DFT results

PbLu2I2 in R-3m, -0.75% biaxial strain in the (0001) plane by DFT (LDA) -> density of states within about 0.2 eV of the Fermi level 0.177 states/eV per atom
PtV in P4/mmm, +2% biaxial strain in the (001) plane, other dimensions held by LDA (VWN) -> density of states within about 0.2 eV of the Fermi level 0.827 states/eV per atom, mean Fermi velocity 3.922 10⁵ m/s
Ga2InZnLa in Imm2 by PBEsol+D3 -> density of states within about 0.2 eV of the Fermi level 0.254 states/eV per atom
Cd2MgTe3 in P-3m1 by DFT-r2SCAN -> density of states within about 0.2 eV of the Fermi level 0.284 states/eV per atom
Co4Sc2BCSi2 in Amm2 by vdW-DF3-opt2 -> density of states within about 0.2 eV of the Fermi level 0.438 states/eV per atom
ordered AlP0.8Sb0.2 in R3m by AM05 -> density of states within about 0.2 eV of the Fermi level 0.041 states/eV per atom
In3Ga in Pm-3m by DFT-r2SCAN -> density of states within about 0.2 eV of the Fermi level 0.472 states/eV per atom, mean Fermi velocity 11.54 10⁵ m/s
InAu2Ca in Fm-3m by DFT-r2SCAN -> density of states within about 0.2 eV of the Fermi level 0.364 states/eV per atom, mean Fermi velocity 10.14 10⁵ m/s, shear modulus (Hill average) 17.43 GPa, Young's modulus (Hill average) 48.37 GPa, elastic constant C11 89.74 GPa, elastic constant C12 62.64 GPa
Ba4MgSn in P4/mmm by WC+SOC -> density of states within about 0.2 eV of the Fermi level 0.820 states/eV per atom
L10 AuCu in P4/mmm, -1% uniaxial strain along [100] by DFT-r2SCAN -> density of states within about 0.2 eV of the Fermi level 0.266 states/eV per atom, mean Fermi velocity 10.23 10⁵ m/s, energy relative to the unstrained cell 0.598 meV/atom, uniaxial stress, positive in tension -1.404 GPa
CuZrMg in P4/nmm, on the lattice of MgZrAg by DFT-PBEsol -> density of states within about 0.2 eV of the Fermi level 0.477 states/eV per atom, Drude plasma energy (mean over directions) 4.145 eV, Drude plasma energy (in the basal plane) 4.318 eV, Drude plasma energy (along c) 3.774 eV, resistivity times mean free path, ρλ (mean over directions) 16.22 10⁻¹⁶ Ω m², resistivity times mean free path, ρλ (in the basal plane) 15.45 10⁻¹⁶ Ω m²
Ni3N in P6_322 by v2-sregTM -> density of states within about 0.2 eV of the Fermi level 0.598 states/eV per atom
Sn2VS5Se in P3m1 by BEEF-vdW (remark: doubtful: it relaxed to a cell whose proportions differ from the given one's by over 8%) -> density of states within about 0.2 eV of the Fermi level 0.274 states/eV per atom, spin polarisation near the Fermi level 91.90 %, largest spin moment on one atom 1.283 μB
AgTi2Zr in P4/mmm by DFT-PBEsol -> density of states within about 0.2 eV of the Fermi level 0.901 states/eV per atom, mean Fermi velocity 2.383 10⁵ m/s, shear modulus (Hill average) 46.50 GPa, Young's modulus (Hill average) 122.9 GPa, elastic constant C11 193.3 GPa, elastic constant C12 49.51 GPa
WPtAgAl in F-43m by SCAN -> density of states within about 0.2 eV of the Fermi level 1.119 states/eV per atom, mean Fermi velocity 2.008 10⁵ m/s
LaLuZrGa2 in I-4m2 by optB88-vdW -> density of states within about 0.2 eV of the Fermi level 1.055 states/eV per atom
SnGe5 in Imm2 by rSCAN -> density of states within about 0.2 eV of the Fermi level 0.009 states/eV per atom
TiTaGeSi3 in C2 by r2SCAN-L -> density of states within about 0.2 eV of the Fermi level 0.267 states/eV per atom
MoCuAl in Imma by DFT-r2SCAN -> density of states within about 0.2 eV of the Fermi level 0.408 states/eV per atom, Drude plasma energy (mean over directions) 3.299 eV, resistivity times mean free path, ρλ (mean over directions) 18.48 10⁻¹⁶ Ω m²
Sc2GeSe in P63/mmc by r2SCAN+SOC -> density of states within about 0.2 eV of the Fermi level 0.173 states/eV per atom
RuW4 in I4/mmm by BEEF-vdW -> density of states within about 0.2 eV of the Fermi level 1.190 states/eV per atom
ordered Mg2PtSn0.5Ge0.5 in P-6m2 by optB88-vdW -> density of states within about 0.2 eV of the Fermi level 0.208 states/eV per atom
VMo2S3Se3 in P3m1 by rVV10 (remark: doubtful) -> density of states within about 0.2 eV of the Fermi level 0.492 states/eV per atom, largest spin moment on one atom 0.608 μB
Ta2PtS3Se3 in P3m1 by DFT-r2SCAN -> density of states within about 0.2 eV of the Fermi level 0.428 states/eV per atom